NaPd₆Si₄ (P6̄m2, no. 187) by r2SCAN meta-GGA → per-atom electron population of the occupied Pd(4d) states 9.3, occupied Pd 4d band center relative to the Fermi level -4.14 eV, per-atom electron population of the occupied Si(3p) states 2.8, occupied Si 3p band center relative to the Fermi level -4.22 eV
Sc₄Ir₃Ga (P4/mmm, no. 123) by r2SCAN meta-GGA → per-atom electron population of the occupied Ga(4p) states 2.6, occupied Ga 4p band center relative to the Fermi level -2.81 eV